[r2SCAN] V2NbGa2 (P4/mbm, no. 127): density of states within about 0.2 eV of the Fermi level = 0.474 states/eV per atom
[vdW-DF-cx] Ta2Co3NiSi4 (P-4m2, no. 115) (remark: doubtful: it includes the strain energy of another functional's geometry): formation energy = -0.50 eV/atom
[PBEsol] UNiP2 (P4/nmm, no. 129), +1.5% biaxial strain in the (001) plane: density of states within about 0.2 eV of the Fermi level = 1.245 states/eV per atom, spin polarisation near the Fermi level = 64.12 %, largest spin moment on one atom = 0.987 μB, energy relative to the unstrained cell = 4.324 meV/atom, mean in-plane stress, positive in tension = 3.046 GPa
[r2SCAN] K2HgSiSe4 (I-42m, no. 121): formation energy = -0.90 eV/atom
[PBEsol+DMFT] Rh (Fm-3m), +1.2% uniaxial strain along [111]: largest lasting moment of a d shell in the paramagnet = 0.130 μB, largest instantaneous moment of a d shell = 1.327 μB, mass enhancement of the quasiparticles = 1.228
[PBEsol] Mn2Ni3 (R-3m, no. 166), -1.2% biaxial strain in the (10-10) plane (remark: doubtful): net magnetic moment = 0.25 μB/atom
[SCAN+rVV10] MoTa2Se3Te3 (P3m1): volume = 23.9 Å³/atom
[r2SCAN+rVV10] NiAg4 (Immm, no. 71), on the lattice of AuAg4: density of states within about 0.2 eV of the Fermi level = 0.553 states/eV per atom